compound & symmetry & system & functional & remark & energy of substitution [eV] \\
\hline
ScHf3Al8 & #8 & Al-site Tl (TlAl) (site 2 of 4), on 1 of 24 sublattice sites & optB88-vdW & doubtful: it includes the strain energy of another functional's geometry & 2.02 \\